Simulation summary

1. a-Ga-Zn-O (cation ratio Ga:Zn = 1:1), Ga atom (bonded to 4 O at 1.82 to 1.86 Å), defect-free quenched configuration #7: r²SCAN (remark: such values missed their lab check; a learned potential made the glass) C_Q(⁷¹Ga) 7.5 MHz, asymmetry parameter of the nuclear quadrupole interaction 0.86
2. reaction Ir(C2H4)2(acac)* → Ir(CH3C(O)CC(CH3)O)(C2H4)2* + H* on Ir(111) precovered with 2.5 acac per nm², 1.61 nm² cell, acac: acetylacetonate: harmonic transition-state theory on rev-vdW-DF2 (remark: this method missed its lab check on clean surfaces' barriers; the barrier may be far too high, as the path may not begin at the reactant's lowest pose; any barrier to entering the layer is left out; may be too fast, as any rise to the separated fragments isn't counted) log10(reaction probability per collision from the gas) at 300 °C, site blocking by the layer ignored -11.0
3. reaction SiHCl3* → SiHCl2* + Cl* on Si-terminated tetragonal MoSi2(112) precovered with 8.1 CO per nm², surface cell area 1.24 nm²: optB88-vdW//rev-vdW-DF2 (remark: the same calculation in rev-vdW-DF2 missed its lab check on clean surfaces' barriers; the surface itself rearranges; the layer rearranges into a lower form than its reference; an adsorbed state may be short-lived; the layer has a lower arrangement that the search missed; the barrier may be too high, as the path starts above the reactants' lowest state; counts from the reactant's rearranged layer; the top may be too high, as its layer is in a higher form than the reactant's; may include a further rebuilding of the surface; a lower path, on which other bonds change too, may exist) forward barrier Ea,fwd, referenced to the adsorbed reactant 1.52 eV
4. fluorinated rutile SnO2(110), with 9.3 F per nm², reaction Sn* + 4 F* + SiI4(g) → Sn vacancy + SnF3I(g) + SiFI3(g) at a top Sn atom (originally bonded to 5 O and 1 F), 1.29 nm² cell: rev-vdW-DF2//r²SCAN+rVV10 (remark: r2SCAN+rVV10 missed its lab check on which materials etch; sensitive to the slab's thickness) ΔE_rxn per atom removed (overall reaction) 3.43 eV
5. a-In-Zn-O (cation ratio In:Zn = 1:5), O atom (bonded to 2 In and 2 Zn at 2.01 to 2.21 Å), defect-free quenched configuration #4: HSE06 on r²SCAN geometries (remark: such values missed their lab check; a learned potential made the glass) ¹⁷O QCC (C_Q) 2.60 MHz
6. ordered Hf0.5Zr0.5O2 (space group P2_1), cerium atom occupying a hafnium lattice site (Ce(Hf)), atomically ordered alloy: DD-RSH-CAM (remark: less sure for a partly filled d or f shell; not checked against measurements) (0/-1) CTL above the VBM 4.21 eV, (0/-1) CTL below the CBM 2.51 eV
7. β-Si3N4(0001) with NH2 and NH coverages of 6.0 and 6.0 nm⁻², band of the rock of NH2 bonded to Si (3 modes per cell) at the reacting site before the step N-H* + Ru(EtCp)(dmpd) → N-Ru(EtCp)* + Hdmpd (dmpd = 2,4-dimethylpentadienyl), cell area 1.5 nm²: rev-vdW-DF2 (remark: not checked against measurements) IR intensity per cell from the dynamic dipole normal to the surface 4.6 km/mol
8. defect-free freestanding 1H-MoS2 monolayer with one P atom on it, at the landing position: HSE06-D3(BJ) on r²SCAN+rVV10 geometries magnetic moment from the integrated net spin density 1 Bohr magnetons, calculated electronic bandgap at the Gamma point (periodic sheet, 81 atoms) 1.11 eV
9. amorphous SiO2 with an areal OH density of 4.1 groups/nm², reaction O-H* + O-Mn(EtCp)* → (O)2Mn* + EtCpH (later ligand exchange; following O-H* + Mn(EtCp)2 → O-Mn(EtCp)* + EtCpH; the grafted Mn is bonded to one O and one OH of the surface), 1.45 nm² surface cell: RPBE//r²SCAN+rVV10 (remark: not checked against measurements; one patch of a glass that a learned potential made; the reference surface isn't in its lowest form) E_des of the gaseous product 0.07 eV
10. luzonite Ga0.75Al0.25As, niobium atom occupying a gallium lattice site (Nb(Ga)), atomically ordered alloy: r²SCAN with HSE06 band edges (remark: less sure for a partly filled d or f shell; a charge may not be stable) (+2/+1) CTL above the VBM 0.03 eV, (+2/+1) CTL below the CBM 1.65 eV
11. H-terminated Si0.5Ge0.5(100)-(2×1) with one H per dimer atom, etch step (*GeH)(*Si)2SiH + HCl(g) → (*Si)2SiHCl + *GeH2 (HCl breaking the Si-Ge dimer bond), reactant geometry at Si: r(Si–H) = 1.49, r(Si–Si) = 2.35 and 2.36, r(Si–Ge) = 2.46 Å, scissile bond 2.46 Å, A_cell = 1.22 nm²: RPBE//r²SCAN+rVV10 (remark: not checked against measurements; one random arrangement of the alloy) binding energy of the reactant to the surface (negative if bound) 0.09 eV, relative energy of the product (separated reactants = 0) -0.37 eV
12. solid Cr(tBu-amd)2(C5H7N2) (C5H7N2 has SMILES Cc1cc(C)[n-]n1), molecular solid, P21/c, 4 f.u. per primitive cell: r²SCAN+rVV10//rev-vdW-DF2 (remark: the same calculation in rev-vdW-DF2 missed its lab check on differences between like compounds) sublimation energy excluding zero-point and thermal contributions 146.1 kJ/mol, Δ_subH at 298 K (approximated by static Δ_subE − 2RT) 141.1 kJ/mol
13. bare hexagonal La2O3(0001), ordered monolayer of the amine C4H11N (R-NH2 → RNH2*, R = butyl): optB88-vdW on rev-vdW-DF2 geometries (remark: not checked against measurements; a small difference, which magnifies errors) differential reaction energy per molecule from 2.99 to 3.74 molecules/nm² (negative = favorable) -1.1 eV, differential reaction energy per molecule from 3.74 to 4.99 molecules/nm² (negative = favorable) -0.4 eV
14. hydroxyl-terminated α-Al2O3(0001) (15.3 μ-OH/nm²), band of the symmetric Hf-O stretch of O bonded to C and Hf (mixed with the motion of the slab's own bonds; one mode per cell) at the reacting site after the step O-H* + Hf(OMe)4 → O-Hf(OMe)3* + MeOH, cell area 1.4 nm²: rev-vdW-DF2 (remark: not checked against measurements; the product may have lower forms; less sure, as it couples to atoms that were held) IR intensity per cell from the dynamic dipole normal to the surface 1.0 km/mol
15. intermediate of the gas-phase ligand exchange Ru(acac)2(CO)2 + AlCl3 → Ru(acac)Cl(CO)2 + Al(acac)Cl2, singlet, with both the old and the new bonds; acac: acetylacetonate: ωB97X-D3(BJ) ΔS with respect to the free reactants at 298 K and 1 bar -192.0 J/(mol K), sum of Hirshfeld charges on the atoms of the first reactant 0.38 e
16. 4H-SiC, platinum interstitial (Pt(i)), 4H polytype, charge -1, spin 1/2, about C1 symmetry, nucleus: C with 4 Si at 1.81 to 1.89 Å, 1.81 Å from the atom with the most spin: r²SCAN on HSE06 geometries (remark: in a test radical the isotropic part was over 25% off the all-electron value) isotropic HFCC for ¹³C 35.5 MHz, b(¹³C) (where A∥ = a + 2b) 4.33 MHz